crystal	space group	functional	field gradient Vzz (Na) [×10²¹ V/m²]	field gradient's asymmetry (Na)	quadrupole coupling size (Na) [MHz]	highest NQR line (Na) [MHz]
Rb$_3$Na$_2$PuF$_9$	P$\bar{3}$m1	r2SCAN+U	-0.042	0.00	0.106	0.053